First-principles data

r2SCAN predicts that the (011) surface of nickel sulfate (NiSO4) (space group Cmcm) has a surface energy of 0.7 J/m². r2SCAN gives the (100) surface of Cs8Pt (space group I4/m) a surface energy of 0.1 J/m². r²SCAN+rVV10 gives the (10-10) surface of GaSi4As (space group P6_3mc) a surface energy of 1.5 J/m². r2SCAN gives the (201) surface of PtSbAs (space group P2_13) a surface energy of 1.3 J/m².